Formula, Case, Functional, Remark, Result
amorphous In-Zn oxide (In:Zn = 1:1), "Zn atom (bonded to 5 O; to 4 O without the defect; 3.12 Å from the defect) at an O vacancy with one H 4.6 Å away (charge -1; as H on metal; the missing O was bonded to 3 In and 1 Zn; the metals nearest to the vacant site are In at 1.7 Å, In at 2.3 Å, In at 2.5 Å, In at 2.5 Å and Zn at 3.5 Å)", r2SCAN, "such values missed their lab check; a learned potential made the glass; it may ionize in a larger cell; metals trap two of the electrons, and in HSE06 such forms are almost never as stable as charge +1", nuclear quadrupole coupling constant C_Q of ⁶⁷Zn -18.5 MHz; quadrupolar asymmetry parameter ηQ 0.55
amorphous oxide with a metal composition of In:Ga:Zn = 2:1:3, "Zn atom (bonded to 4 O; 3.03 Å from the defect) at interstitial H (charge -1; as H on metal; nearest metals Zn at 1.7 Å, In at 1.8 Å, Zn at 2.7 Å, Zn at 2.8 Å and Zn at 3.0 Å)", HSE06 on r²SCAN geometries, "such values missed their lab check; a learned potential made the glass; usually not the lowest form at this charge; includes a lasting rearrangement of the glass; the sign means little, as η is near 1", nuclear quadrupole coupling constant C_Q of ⁶⁷Zn 17.4 MHz
amorphous-phase InGaZnO4, "Zn atom (bonded to 5 O; 3.54 Å from the defect) at an O vacancy with one H 2.7 Å away (charge -1; as H on metal; the missing O was bonded to 1 In and 3 Zn; the metals nearest to the vacant site are In at 1.4 Å, Zn at 2.2 Å, Zn at 2.4 Å, Zn at 3.0 Å and In at 3.2 Å)", HSE06 on r²SCAN geometries, "such values missed their lab check; a learned potential made the glass; metals trap two of the electrons, and in HSE06 such forms are almost never as stable as charge +1; includes a lasting rearrangement of the glass; the sign means little, as η is near 1", nuclear quadrupole coupling constant C_Q of ⁶⁷Zn 8.0 MHz
amorphous Ga-Zn oxide (Ga:Zn = 1:1), "Zn atom (bonded to 4 O at 1.96 to 2.07 Å), defect-free, quenched sample 4", r²SCAN with semicore states, such values missed their lab check; a learned potential made the glass, nuclear quadrupole coupling constant C_Q of ⁶⁷Zn 22.1 MHz
amorphous In-Zn-O with In:Zn = 2:1, "Zn atom (bonded to 4 O; 3.76 Å from the defect) at an O vacancy with one H 2.5 Å away (charge -1; as H on metal; the missing O was bonded to 4 In; the metals nearest to the vacant site are In at 1.6 Å, In at 1.9 Å, In at 2.4 Å, In at 2.6 Å and Zn at 3.6 Å)", HSE06 on r²SCAN geometries, "such values missed their lab check; a learned potential made the glass; it may ionize in a larger cell; metals trap two of the electrons, and in HSE06 such forms are almost never as stable as charge +1", nuclear quadrupole coupling constant C_Q of ⁶⁷Zn 24.8 MHz
amorphous Ga-Zn oxide (Ga:Zn = 1:2), "Zn atom (bonded to 4 O; 3.95 Å from the defect) at an O vacancy (charge +2; the missing O was bonded to 1 Ga and 2 Zn; nearest metals Zn at 1.7 Å, Ga at 2.6 Å, Zn at 3.1 Å, Zn at 3.2 Å and Ga at 3.3 Å)", LAK on r²SCAN geometries, such values missed their lab check; a learned potential made the glass, nuclear quadrupole coupling constant C_Q of ⁶⁷Zn 48.8 MHz
amorphous Ga-Zn-O with Ga:Zn = 2:1, "Zn atom (bonded to 3 O and 2 H; to 4 O without the defect; 1.73 Å from the defect) at an O vacancy holding two H (charge 0; as two H on metals; the missing O was bonded to 2 Ga and 1 Zn; nearest metals Ga at 1.7 Å, Zn at 1.8 Å, Ga at 2.1 Å, Ga at 3.0 Å and Ga at 3.3 Å)", HSE06 on r²SCAN geometries, such values missed their lab check; a learned potential made the glass, nuclear quadrupole coupling constant C_Q of ⁶⁷Zn 20.1 MHz
amorphous Ga-Zn-O with Ga:Zn = 1:5, "Zn atom (bonded to 4 O; 3.83 Å from the defect) at an O vacancy (charge 0; the missing O was bonded to 1 Ga and 3 Zn; nearest metals Ga at 1.4 Å, Zn at 1.7 Å, Zn at 2.0 Å, Zn at 2.3 Å and Zn at 3.4 Å)", LAK on r²SCAN geometries, such values missed their lab check; a learned potential made the glass, nuclear quadrupole coupling constant C_Q of ⁶⁷Zn 17.2 MHz
amorphous In-Zn-O with In:Zn = 1:3, "Zn atom (bonded to 4 O; 2.47 Å from the defect) at interstitial H (charge +1; as a hydroxyl; nearest metals Zn at 2.4 Å, Zn at 2.5 Å, Zn at 2.7 Å, In at 2.8 Å and Zn at 3.0 Å)", r2SCAN, such values missed their lab check; a learned potential made the glass, nuclear quadrupole coupling constant C_Q of ⁶⁷Zn 18.2 MHz; quadrupolar asymmetry parameter ηQ 0.28
amorphous In-Zn-O with In:Zn = 1:5, "Zn atom (bonded to 4 O at 1.91 to 2.03 Å) (the 2nd highest in coupling of 3 such), defect-free, melt-quenched sample 4", r²SCAN with semicore states, such values missed their lab check; a learned potential made the glass, nuclear quadrupole coupling constant C_Q of ⁶⁷Zn -18.4 MHz
amorphous oxide with a metal composition of In:Ga:Zn = 1:3:6, "Zn atom (neighbours O at 1.84, 1.85 and 1.96 Å; nearest metal Zn at 2.96 Å; 2.01 Å from the defect) at an O vacancy (charge +2; the missing O was bonded to 1 Ga and 3 Zn; nearest metals Zn at 2.0 Å, Zn at 2.0 Å, Ga at 2.2 Å, Zn at 2.8 Å and Ga at 3.0 Å)", r2SCAN, such values missed their lab check; a learned potential made the glass; includes a lasting rearrangement of the glass, nuclear quadrupole coupling constant C_Q of ⁶⁷Zn 54.4 MHz; quadrupolar asymmetry parameter ηQ 0.52
amorphous oxide with a metal composition of In:Ga:Zn = 5:1:6, "Zn atom (bonded to 5 O; 3.95 Å from the defect) at an O vacancy holding one H (charge -1; as H on metal; the missing O was bonded to 1 In, 1 Ga and 2 Zn; nearest metals Ga at 1.5 Å, Zn at 1.9 Å, In at 2.0 Å, Zn at 2.7 Å and Zn at 2.8 Å)", r2SCAN, "such values missed their lab check; a learned potential made the glass; it may ionize in a larger cell; metals trap two of the electrons, and in HSE06 such forms are almost never as stable as charge +1", nuclear quadrupole coupling constant C_Q of ⁶⁷Zn 18.5 MHz; quadrupolar asymmetry parameter ηQ 0.46